{"compound": "a-Si3N4 with 4.3 NH2/nm² and 4.3 NH/nm²", "system": "reaction [CH3O3S]* + MoCl5 → Cl* + [CH3O3S]MoCl4 at a full inhibitor layer of methanesulfonic acid (bound by MeSO3H + NH2* → CH3SO3* + NH3; 3.4 per nm²), less one molecule per cell,, 1.16 nm² surface unit cell", "method": "HSE06-D3(BJ)//r2SCAN+rVV10", "remark": "not checked against measurements; from a constrained structure, not a true saddle; its edge-sharing tetrahedra may be unusually reactive; one patch of a glass that a learned potential made; the slab has a lower form", "saddle-point energy relative to the isolated reactants [eV]": 1.87, "activation barrier relative to the adsorbed state [eV]": 3.06}
{"compound": "SiH3(ads) → SiH2(ads) + H(ads) on TiSi(210) (Si termination, b < c < a setting)", "method": "r2SCAN+rVV10//rev-vdW-DF2", "remark": "the same calculation in rev-vdW-DF2 missed its lab check", "ETS − EIS, with the adsorbed reactant as initial state [eV]": 0.27}